* orthorhombic Ag$_2$CdPbS$_2$Se$_2$ [Fmm2]: r²SCAN-L electronic density of states near the Fermi level (within about 0.2 eV) 0.158 states/eV per atom
* cubic ScCdNi$_4$ [F-43m], +2% uniaxial strain along [001], other dimensions held: r²SCAN electronic density of states near the Fermi level (within about 0.2 eV) 0.644 states/eV per atom, strain energy E$_s$ 3.897 meV atom⁻¹, axial stress under uniaxial loading (tensile positive) 4.602 GPa